First-principles data

With DFT-r2SCAN, we obtain for LiLaCuGe2 [I-4m2] a K0 of 77 GPa. With r²SCAN+rVV10, we obtain for the (111) CaSc2Te4 surface [P2/m] an ionization energy of 5.11 eV.